Simulation summary

Q: What does HSE06 give for Mg2AsP7 in P1 ((001) in-plane biaxial strain of -2%)?
A: The theoretical smallest valence-to-conduction band gap at the same k-point is 1.151 eV, the E_strain is 6.129 meV per atom and the half-trace of the in-plane stress tensor (compression negative) is -2.507 GPa.

Task: estimate the HISS result for CaYIr2Ga in Imm2.
Answer: D(E) averaged from about 0.2 eV below to about 0.2 eV above E_F 0.391 states/eV per atom, G_H 48.35 GPa, aggregate Young's modulus Y (VRH) 127.5 GPa, isotropic Poisson ratio (VRH) 0.319, polycrystalline longitudinal sound velocity 4.336 km s⁻¹ and transverse elastic wave velocity in the polycrystal 2.237 km s⁻¹